compound; space group; system; functional; remark; formation energy [eV]
orthorhombic Sb2SSeI2; Pmn21, #31; neutral H at an interstitial site (H_i), 24-atom cell, chemical potentials of the pure elements; PBE+D3(BJ); -; 1.16
trigonal Ge5Si3; P3m1, #156; neutral vacancy on the Ge sublattice (V_Ge) (site 1 of 5), 32-atom supercell, Ge-rich conditions; PBE; doubtful: it includes the strain energy of another functional's geometry; 1.74